Simulation summary

According to r²SCAN, W3Al [Pm-3n, cubic] has a density of states within about 0.2 eV of the Fermi level of 0.390 states/eV per atom, a shear modulus (Hill average) of 154.5 GPa, a Young's modulus (Hill average) of 389.1 GPa, an elastic constant C11 of 547.4 GPa, an elastic constant C12 of 130.5 GPa and an elastic constant C44 of 126.2 GPa.
At the LDA level, Ba [Im-3m] (+3% biaxial strain in the (001) plane) shows a density of states within about 0.2 eV of the Fermi level of 1.253 states/eV per atom, a mean Fermi velocity of 3.960 10⁵ m/s, an energy relative to the unstrained cell of 4.053 meV/atom and a mean in-plane stress, positive in tension of 0.383 GPa.
At the PBEsol level, WNi4 [I4/m] (-1.2% uniaxial strain along [110]) shows a density of states within about 0.2 eV of the Fermi level of 0.937 states/eV per atom, an energy relative to the unstrained cell of 1.316 meV/atom and a uniaxial stress, positive in tension of -2.971 GPa.
At the AM05 level, BaSrCu3O5 [Amm2, orthorhombic] ((001) in-plane biaxial strain of -3%, no out-of-plane cell relaxation) shows a density of states within about 0.2 eV of the Fermi level of 0.318 states/eV per atom, an energy relative to the unstrained cell of 19.64 meV/atom and a mean in-plane stress, positive in tension of -8.199 GPa.
At the HSE03 level, V3B4 [Immm, orthorhombic] shows a density of states within about 0.2 eV of the Fermi level of 0.315 states/eV per atom.
At the PBEsol level, La2YO3 [P-3m1, trigonal] (under biaxial strain of +1.2% in the (0001) plane) shows a density of states within about 0.2 eV of the Fermi level of 0.438 states/eV per atom, an energy relative to the unstrained cell of 2.527 meV/atom and a mean in-plane stress, positive in tension of 2.292 GPa.
According to PBEsol, W3Mo [P4/mmm] has a density of states within about 0.2 eV of the Fermi level of 0.526 states/eV per atom, a mean Fermi velocity of 6.203 10⁵ m/s, a shear modulus (Hill average) of 149.3 GPa, a Young's modulus (Hill average) of 386.6 GPa, an elastic constant C11 of 509.2 GPa and an elastic constant C12 of 230.4 GPa.
At the PBEsol level, Mo2Ge [P-3m1, trigonal] shows a density of states within about 0.2 eV of the Fermi level of 0.741 states/eV per atom, a mean Fermi velocity of 5.627 10⁵ m/s, a Drude plasma energy (mean over directions) of 7.250 eV, a Drude plasma energy (in the basal plane) of 6.846 eV, a Drude plasma energy (along c) of 7.996 eV and a resistivity times mean free path, ρλ (mean over directions) of 6.098 10⁻¹⁶ Ω m².
At the r2SCAN+SOC level, Ti2Co [I4/mmm] shows a density of states within about 0.2 eV of the Fermi level of 0.769 states/eV per atom, a largest spin moment on one atom of 1.237 μB and a largest orbital moment on one atom, in size of 0.038 μB.
At the HISS level, Ti2Ir3Al [P4/mmm, tetragonal] shows a density of states within about 0.2 eV of the Fermi level of 0.311 states/eV per atom.
At the vdW-DF3-opt2 level, Hf3N [R-3c] shows a density of states within about 0.2 eV of the Fermi level of 0.711 states/eV per atom.
At the PBEsol level, B2 nickel monoaluminide (+4.5% [110]/[001] shear strain) shows a density of states within about 0.2 eV of the Fermi level of 0.411 states/eV per atom, a mean Fermi velocity of 7.096 10⁵ m/s, an energy relative to the unstrained cell of 9.974 meV/atom and a shear stress of 5.981 GPa.
At the optB88-vdW level, ZrTa3C4 [Cmmm, orthorhombic] shows a density of states within about 0.2 eV of the Fermi level of 0.301 states/eV per atom.
According to LDA (VWN), ZrS (zirconium monosulfide) [P4/nmm, tetragonal] (under biaxial strain of +2% in the (001) plane) has a density of states within about 0.2 eV of the Fermi level of 0.704 states/eV per atom.
According to r2SCAN+D3(BJ), 1T-vanadium(IV) selenide (-2% uniaxial deformation along [0001]) has a density of states within about 0.2 eV of the Fermi level of 0.534 states/eV per atom, a mean Fermi velocity of 1.825 10⁵ m/s, a spin polarisation near the Fermi level of 83.24 %, a largest spin moment on one atom of 1.304 μB, an energy relative to the unstrained cell of 0.902 meV/atom and a uniaxial stress, positive in tension of -0.660 GPa.
According to r²SCAN, TaMoPt2 [Pmmm, orthorhombic] has a density of states within about 0.2 eV of the Fermi level of 0.696 states/eV per atom, a mean Fermi velocity of 3.849 10⁵ m/s, a Drude plasma energy (mean over directions) of 5.121 eV and a resistivity times mean free path, ρλ (mean over directions) of 10.32 10⁻¹⁶ Ω m².